PBEsol predicts that AgBr3 [R-3m] (remark: without LO-TO splitting) has a highest zone-center phonon frequency of 178 cm-1.

r2SCAN predicts that CaMgIn2 [Fm-3m] has a formation energy of -0.38 eV/atom.

LDA gives MgHgS2 [Pmn21] a static dielectric constant of 20.1.

PET-OMat-S (machine-learned potential) gives Au4BaSb [F-43m] (remark: without LO-TO splitting) a highest zone-center phonon frequency of 146 cm-1.